Simulation summary

Task: estimate the PBE0-D3(BJ)//ωB97X-D3(BJ) result for the gas-phase DEA channel InH(NH3) + e⁻ → InH⁻ + NH3 (remark: not checked against measurements).
Answer: thermochemical threshold E_th(0 K) 0.02 eV

Q: What does PBE0-D3(BJ)//ωB97X-D3(BJ) give for the gas-phase ion-pair formation e⁻ + SiMe3Cl → SiMe3⁺ + Cl⁻ + e⁻ (remark: not checked against measurements)?
A: The thermochemical threshold E_th(0 K) is 7.66 eV.

Q: What does B2GP-PLYP-D3(BJ)//ωB97X-D3(BJ) give for the gas-phase dissociative electron attachment e⁻ + BMe2(OEt) → BMe(OEt)⁻ + CH3 (remark: not checked against measurements)?
A: The thermochemical threshold E_th(0 K) is 4.21 eV.

Task: estimate the ωB97M-V//ωB97X-D3(BJ) result for the O⁺ + Re + 2e⁻ channel in the electron ionization of gas-phase ReO (remark: not checked against measurements; a ground state's spin is unsure; lacks the spin-orbit correction).
Answer: thermochemical threshold E_th(0 K) 18.56 eV